r2SCAN+rVV10 predicts that SrGeAs2 (space group C2/c, monoclinic) has an E above hull of 52 meV per atom, an atomization energy per atom of 3.72 eV atom⁻¹ and a calculated density of 4.89 g/cm3.
r2SCAN meta-GGA gives Sc2ZrAgO (space group P4/mmm, tetragonal) an ε′(633 nm) of 0.93 and a dielectric loss factor ε″ at 633 nm wavelength of 18.
r2SCAN meta-GGA gives HfRu2IrB (space group P4/mmm, tetragonal) an ε′(633 nm) of 17 and a dielectric loss factor ε″ at 633 nm wavelength of 14.
r2SCAN+rVV10 predicts that Ba6BiSe4 (space group Cmcm) has a stiffness coefficient c44 of 13.9 GPa, a stiffness coefficient c55 of 19.0 GPa and a stiffness coefficient c66 of 28.1 GPa.